Calculated properties

| Compound | Space group | Theory | Formation energy [eV/atom] |
|---|---|---|---|
| InCu2ScO4 | C2/m, monoclinic | MACE-MPA-0 (machine-learned potential) | -1.9 |